Calculations on C10H8N2 [P21/c, No. 14] with r²SCAN+rVV10+SOC yield an electron effective mass of 4.06 electron masses.
With LDA, we obtain for MoSeTe [Cm, No. 8] (-1.5% biaxial strain in the (100) plane, other dimensions held) (remark: doubtful) an electron effective mass of 0.47 electron masses.
Calculations on Heusler UNi2In (+1.2% biaxial strain in the (001) plane) with r2SCAN yield a density of states within about 0.2 eV of the Fermi level of 1.428 states/eV per atom, a mean Fermi velocity of 1.903 10⁵ m/s, an energy relative to the unstrained cell of 3.691 meV/atom and a mean in-plane stress, positive in tension of 2.924 GPa.
With HSE12s, we obtain for FeMnPt4Ni4 [P4mm, No. 99] (remark: not the ground state; doubtful: the cell isn't fully relaxed) a volume of 13.9 Å³ per atom.
Calculations on Hf3MoN3 [R3m, No. 160] with PBEsol yield a volume of 12.5 Å³ per atom.
With r2SCAN, we obtain for ZnSe [P63mc] (started as P63mc (form 1)) a formation energy of -0.85 eV per atom. Experimentally, ZnSe (F-43m) has a formation enthalpy of -159.1 kJ/mol (298 K).
Calculations on CrAs2Se6 [R3] (+2.4% biaxial strain in the (0001) plane, other dimensions held) with HSEsol yield a magnetic moment of 0.22 μB per atom.
Calculations on Ba2CaNbS6 [C2/m, No. 12] with SevenNet-0 (machine-learned potential) yield a formation energy of -1.54 eV per atom.
Calculations on GeH8 [I-4m2, No. 119] (at 1 GPa) with HSE06+D3 yield a calculated band gap of 7.77 eV.
Calculations on NaIn2TiCl6 [R-3, No. 148] with PBEsol+SOC yield a calculated band gap of 0.00 eV.
Calculations on Ti2Sn [P63/mmc, No. 194] (+3% uniaxial strain along [11-20]) with r²SCAN+rVV10 yield a density of states within about 0.2 eV of the Fermi level of 0.508 states/eV per atom, an energy relative to the unstrained cell of 9.111 meV/atom and a uniaxial stress, positive in tension of 5.394 GPa.
Calculations on TaMoAsP [Imm2, No. 44] (-0.75% uniaxial strain along [100]) with PBEsol+DMFT yield a largest lasting moment of a d shell in the paramagnet of 0.049 μB, a largest instantaneous moment of a d shell of 1.736 μB and a mass enhancement of the quasiparticles of 1.050.